Calculated properties

(2×2) fcc-hollow O adlayer (0.25 ML) on Ir(111) with a further 7.9 F per nm² adsorbed, lateral cell area of 1.02 nm²
functional: r2SCAN+rVV10
remark: a rebuilt layer, which a real surface needn't reach; from a provisional projection
mean F-Ir ICOHP (added F bonded to 1 Ir): -4.22 eV
mean F-Ir bond order ICOBI (added F bonded to 1 Ir): 0.48